Calculated properties

Q: What does r²SCAN give for IrSSn (P2_1/c)?
A: The E_f is -0.41 eV/atom.